{"compound": "GeBiSbSe4", "space_group": "R3m", "method": "DFT (LDA)", "remark": "doubtful: the gap is so narrow that the bands may be inverted", "mean electron mass [electron masses]": 0.14}
{"compound": "In4GaP5", "space_group": "Imm2", "method": "PET-OMat-S (machine-learned potential)", "remark": "without LO-TO splitting", "top optical phonon [cm⁻¹]": 338}
{"compound": "Mg3CdO4", "space_group": "Pm-3m", "system": "neutral Mg-site vacancy, 32-atom host supercell, chemical potentials taken from the elemental phases", "method": "DFT-PBEsol", "defect formation energy [eV]": 5.66}
{"compound": "Fe2SSe", "space_group": "P4mm", "system": "two-dimensional structure, 1L", "method": "PBE+D3(BJ)", "remark": "doubtful", "calculated band gap [eV]": 0.00}
{"compound": "SnSi7", "space_group": "P-43m", "method": "GFN1-xTB (tight binding)", "shear modulus (Hill average) [GPa]": 39.57, "Young's modulus (Hill average) [GPa]": 102.8, "energy of mixing from Si and Sn in the Fd-3m structure [meV/atom]": 32.45, "Poisson's ratio (Hill average)": 0.299, "Vickers hardness (empirical estimate) [GPa]": 5.975, "longitudinal speed of sound in a polycrystal [km/s]": 6.956}
{"compound": "ZnSiN2 (zinc silicon nitride)", "space_group": "R-3m", "system": "(11-20) face, d_slab = 8.5 Å", "method": "DFT-PBE", "calculated smallest direct gap [eV]": 1.266}
{"compound": "ThOSe (thorium oxide selenide)", "space_group": "P4/nmm", "system": "(100) face, d_slab = 10.0 Å", "method": "DFT-PBEsol", "electron affinity [eV]": 2.95}
{"compound": "CdZnS2", "space_group": "P3m1", "system": "(11-20) surface, 7.9 Å film", "method": "Stillinger-Weber (force field)", "surface energy [J/m²]": 1.01}